First-principles data

Task: estimate the DFT-PBE result for the (11-20) facet of zinc silicon nitride (ZnSiN2) [R3m] (thickness t = 9.2 Å).
Answer: CBM depth below vacuum 4.28 eV